Simulation summary

compound, symmetry, system, functional, remark, result
reaction Ti(HN(CH3)2)(N(CH3)2)(NH2)* → Ti(N(CH3)2)(NH2)* + HN(CH3)2* on N/Ti-terminated TiN(100), -, -, RPBE//rev-vdW-DF2, -, activation energy from the adsorbed reactant 0.51 eV
indium gallium zinc oxide, P2/m, "Ir incorporated on the Ga sublattice, Ga and Zn ordered in rows, charge +2, atom: Ga with 5 O at 1.86 to 2.39 Å, 3.2 Å from the defect", HSE06 ΔSCF on r2SCAN geometries, "such values missed their lab check, which had only other elements", binding-energy shift of the Ga 2p photoemission peak from its position in the defect-free material 0.94 eV
AbA BcB CbC polytype of 3-layer MoSe2, -, "registry given bottom first, anions in caps", r2SCAN+rVV10, not checked against measurements, "⟨φ⟩_2 − ⟨φ⟩_1 (layer averages of the electrostatic potential at the atoms, numbered from the lowest layer) -40.3 mV; upward e⁻ transfer (layer 1 → layer 2) 1.42 ×10¹² cm⁻²; ⟨φ⟩_3 − ⟨φ⟩_2 (layer averages of the electrostatic potential at the atoms, numbered from the lowest layer) -8.5 mV; upward e⁻ transfer (layer 2 → layer 3) 0.08 ×10¹² cm⁻²"
gas-phase ion-pair formation e⁻ + GeH3(OiPr) → GeH3⁻ + OiPr⁺ (rearranged) + e⁻, -, -, PBE0-D3(BJ)//ωB97X-D3(BJ), not checked against measurements, thermochemical threshold at 0 K 7.63 eV
amorphous In-Ga oxide (In:Ga = 1:5), -, "O atom (bonded to 1 In and 2 Ga; 3.19 Å from the defect) at an O vacancy holding one H (charge +1; as H on metal; the missing O was bonded to 1 In and 2 Ga; nearest metals Ga at 1.8 Å, In at 2.2 Å, Ga at 2.3 Å, Ga at 3.4 Å and Ga at 3.7 Å)", r²SCAN, "not checked against measurements; a learned potential made the glass; without the cell's charged background, about 0.2 eV higher per unit of positive charge; with the core hole its sign may differ", "ΔE_B(O 1s, initial state) with respect to the pristine-film O average 0.74 eV; initial-state O 1s core-level binding energy shift relative to the same atom in the defect-free structure 0.39 eV"
isolated slab with 6 metal-atom layers built from bulk P21/c Hf0.5Zr0.5O2 in the (-111) orientation, -, "Hf and Zr in alternate planes, bare, doped with 1 Sr for Hf and 1 O vacancy per 44 Å² cell, dopants in the middle layers", PBEsol on r2SCAN+rVV10 geometries, not checked against measurements, "doping reaction energy (reactant: rock-salt SrO, by-product: monoclinic HfO2) 1.527 eV per Sr; magnitude of the doping-induced change in the vacuum-level step 0.08 eV"
CH3NHCH* ⟶ CH3NHC* + H* at the Ni-terminated (100) facet of δ-phase Ni2Si (lattice constants b < a < c), -, -, rev-vdW-DF2, -, "d_TS(C-H), breaking bond 1.65 Å; magnitude of the TS imaginary frequency with the slab atoms held fixed 617 cm-1; net charge on the adsorbate at the saddle point (Bader partitioning) -0.15 e; ΔE_ZPE‡ for the forward reaction -0.17 eV"
interstitial O in amorphous In-Ga-Zn oxide (In:Ga:Zn = 4:2:3), -, "at a site where it rests at charge 0 as a peroxide ion, with O bonded to Ga at 1.96 Å, Zn at 2.07 Å, and O bonded to Zn at 2.19 Å, In at 2.29 Å, In at 2.37 Å", HSE06 (relaxed in HSE06), "a learned potential made the glass; not checked against measurements, and a related check on crystals missed; one site in one model", (0/−) charge transition level below the CBM -0.02 eV; (−/2−) charge transition level below the CBM 0.93 eV; (0/2−) charge transition level above the VBM 1.84 eV; (0/−) charge transition level above the VBM 2.31 eV; (−/2−) charge transition level above the VBM 1.36 eV